DFT results

| Formula | Case | Functional | Remark | Surface energy (mean of both faces, relative to the crystal and free H2O at 0 K) [J/m²] |
|---|---|---|---|---|
| slab model of the tetragonal HfO$_{2}$ (001) surface (P42/nmc, free-standing, 2 cation layers) | indexed on a 3.6 × 3.6 × 5.2 Å cell, with 2 H2O taken up on each face per 25 Å² cell | HSE06 on r²SCAN+rVV10 geometries | the same calculation in r2SCAN+rVV10 missed its lab check; it may have no barrier to the lower form; only metastable | 0.14 |